Calculated properties

La₄CuZn(110) (P4/mmm), film 7.9 angstroms in thickness
functional: HSE12
calculated Eg: 0.00 eV

Sr₂Cu₄InGe₃ (P4̄m2)
functional: r2SCAN meta-GGA
a: 4.297 Å
unit-cell edge length c: 10.41 Å